Computed values

Na5AsS4Br2 [Amm2, no. 38] by r²SCAN+rVV10 => density ρ 2.62 g/cc, energy above the convex hull of competing phases 56 meV/atom, atomisation energy per atom 3.16 eV atom⁻¹
CaPtAl [Pnma, no. 62] by r2SCAN => density ρ 7.29 g/cc, energy above the convex hull of competing phases -17 meV/atom, atomisation energy per atom 4.82 eV atom⁻¹, electronic density of states at the Fermi level N(EF) 0.42 per eV per atom
Ba3LaO4 [C2/m, no. 12] by r2SCAN => density ρ 6.40 g/cc, energy above the convex hull of competing phases 25 meV/atom, atomisation energy per atom 5.54 eV atom⁻¹, electronic density of states at the Fermi level N(EF) 0.23 per eV per atom
VB2O4 [C2/c, no. 15] by r²SCAN+U => density ρ 4.04 g/cc, energy above the convex hull of competing phases -21 meV/atom
SrCoRuO3(O2) [P21/c, no. 14] by r²SCAN+U => density ρ 5.51 g/cc, energy above the convex hull of competing phases 190 meV/atom
Nb2O2(Se2O5)(SeO3)2 [Pc, no. 7] by r²SCAN+rVV10 => density ρ 4.40 g/cc, energy above the convex hull of competing phases -14 meV/atom, atomisation energy per atom 4.80 eV atom⁻¹
rhombohedral NdCr3(BO3)4 by r²SCAN+U => density ρ 4.49 g/cc, energy above the convex hull of competing phases 6 meV/atom
Zr2RhCu [P21/m, no. 11] by r2SCAN => density ρ 8.10 g/cc, energy above the convex hull of competing phases -12 meV/atom, atomisation energy per atom 5.71 eV atom⁻¹, electronic density of states at the Fermi level N(EF) 0.55 per eV per atom